Hg2SiF5 (No. 11)
functional: r2SCAN+rVV10
mass per unit volume: 6.73 g/cc
ΔE vs. competing phases: 56 meV per atom
cohesive energy per atom: 3.80 eV per atom
DOS(EF): 0.05 per eV per atom

SnTe2 (No. 164)
functional: vdW-DF3-opt2
mass per unit volume: 6.65 g/cc
ΔE vs. competing phases: 68 meV per atom
DOS(EF): 0.55 per eV per atom

FeCo6 (C2/m)
functional: r2SCAN
mass per unit volume: 8.76 g/cc
ΔE vs. competing phases: 6 meV per atom
cohesive energy per atom: 4.77 eV per atom
DOS(EF): 0.86 per eV per atom

KNi4P2 (R-3m)
functional: r2SCAN
mass per unit volume: 5.23 g/cc
ΔE vs. competing phases: 58 meV per atom
cohesive energy per atom: 4.19 eV per atom
DOS(EF): 0.57 per eV per atom